{"formula": "gaseous WHF4", "case": "name: tetrafluorohydridotungsten", "xc": "ωB97M-V//ωB97X-D3(BJ)", "W 5d component of the MO emptied upon vertical ionization [%]": 72, "F 2p component of the MO emptied upon vertical ionization [%]": 24, "weight of the vertical-ionisation hole orbital outside the span of the occupied free-atom shells [%]": 4, "r_rms of the orbital vacated on vertical ionisation [Å]": 1.3}